Crystal & Space group & System & Functional & Result & experiment \\
\hline
GdRu2Si & Cmcm & - & DFT-r2SCAN & spin polarization of the current (negative for minority spin) 0.00 %; min. plasma freq. over all directions 2.19 eV; maximum plasma frequency over all directions 3.38 eV; ρλ 21.8 10⁻¹⁶ Ω m²; best-axis ρλ product 18.1 10⁻¹⁶ Ω m²; worst-axis ρλ product 34.0 10⁻¹⁶ Ω m² & - \\
Ag₂WO₄ & No. 14 & treated as non-magnetic & DFT-r2SCAN & heat of formation -1.41 eV per atom & Ag2WO4 (phase not stated): formation enthalpy = -221.2 kcal/mol (298 K) \\
KInSe₂ & No. 140 & - & r2SCAN+rVV10 & heat of formation -1.11 eV per atom & - \\
Sr₂NbO₄ & No. 139 & - & r2SCAN+rVV10 & heat of formation -3.10 eV per atom & - \\
K₂MgS₂ & No. 72 & - & r2SCAN+rVV10 & net magnetic moment μ 0.00 μ_B/atom & - \\
GeSe & R3m & - & HSE06+D3 & heat of formation -0.23 eV per atom & GeSe (Pnma): formation enthalpy = -50.3 kJ/mol (298.15 K) \\
BeGa2GeN4 & Pmn21 & - & DFT-r2SCAN & bulk modulus B0 200 GPa & - \\
2H-CuAlO2 & P63/mmc & temperature: 300, carriers: electrons, doping: 19 & DFT-r2SCAN & thermoelectric power factor (PF) anisotropy ratio, best/worst axis, with electron doping optimised for the best axis (AMSET, T = 300 K) 2.9; ZT at optimal n-type doping (T = 300 K, assumed κL) 0.15; electron deformation potential 7.0 eV; clamped-ion permittivity ε∞ used for AMSET transport calculations 5.3; low-frequency dielectric constant used as input to AMSET 9.0; polar phonon effective energy ħω_eff 81 meV & - \\
Mg3Hf5O13 & P1 & - & DFT-r2SCAN & bulk modulus B0 159 GPa & - \\
PtAsP & No. 198 & - & DFT-r2SCAN & heat of formation -0.68 eV per atom & - \\
HfMnGe & No. 62 & oxygen interstitial defect & DFT-r2SCAN & binding energy Eb of one inserted O atom 2.70 eV; volume occupied by a single inserted O atom 10.6 Å³; net cell magnetic moment change ΔM for one added O atom 0.13 μB & - \\
LiAl₇O₂N₆ & No. 10 & - & DFT-HSE06 & calculated bandgap energy 5.29 eV & - \\
TlHo₃(AsO₄)₄ & No. 59 & - & r2SCAN+rVV10 & shear modulus of elasticity 58 GPa; E 154 GPa & - \\
Pm8Al3N6 & P2/m & neutral Al vacancy, Al-rich & DFT-r2SCAN & formation energy E_f 0.18 eV & - \\
LaZr₂N₃ & No. 164 & (011̄3) surface & DFT-r2SCAN & surface energy σ 1.45 J/m^2 & - \\
SrPdAs & P63/mmc & (10-12) surface & RPBE & H adsorption energy (RPBE) -0.06 eV & - \\